Q: What does PET-OMat-S (machine-learned potential) give for Fe2PtNi (P2/m) (-1.5% biaxial strain in the (001) plane)?
A: The energy relative to the unstrained cell is 6.625 meV/atom and the mean in-plane stress, positive in tension is -5.224 GPa.